## AlSiP (P3m1)
MS2 results
enthalpy of formation: -0.5 eV atom⁻¹

## MgCdZn3O5 (Imm2)
SevenNet-l3i5 (machine-learned potential) results
enthalpy of formation: -1.6 eV atom⁻¹